We ran HSE03 on Sb2Se2BrCl in Pm, monoclinic (remark: doubtful: it includes the strain energy of another functional's geometry) and found that its enthalpy of mixing ΔH_mix from the P3m1 end members SbSeCl and SbSeBr is -0.156 meV/atom.